HfCo3Be2 [P6/mmm] by r2SCAN → E<sub>form</sub> -0.2 eV/atom
CaLa2Se4 [I-42d], no spin by r2SCAN → E<sub>form</sub> -2.3 eV/atom